Computed values

α-AlF₃(01-12), 5c site, reaction Al* + 3 F* + HNMe2(g) → Al vacancy + AlF2(NMe2)(g) + HF(g) at a top Al atom (originally bonded to 5 F), lateral cell area of 1.92 nm²
functional: HSE06-D3(BJ)//r2SCAN+rVV10
remark: r2SCAN+rVV10 missed its lab check on which materials etch
energy change of the overall reaction per etched atom: 6.06 eV